Computed values

compound & case & theory & remark & log10 of the uptake rate on oxidised Co over that on SiO2 (150 °C) & log10 of the uptake rate on oxidised Co over that on SiO2 (250 °C) & log10 of the uptake rate on oxidised Co over that on SiO2 (350 °C) \\
\hline
wurtzite CoO(0001) with 5.7 bridging OH per nm² (a model of cobalt's native oxide) versus amorphous SiO2 with 4.1 OH per nm² & initial uptake of tetrakis(dimethylamido)molybdenum with no inhibitor, precursor at 10 Pa & transition-state theory on r²SCAN+rVV10 (no better than guessing on published processes) & this method missed its lab check on sticking probabilities; first steps on ideal surfaces, not a film's selectivity; one patch of a glass that a learned potential made; the slab has a lower form; this approach missed its lab check on selectivity; uptake on SiO2 may be too high & 0.0 & 0.0 & 0.0 \\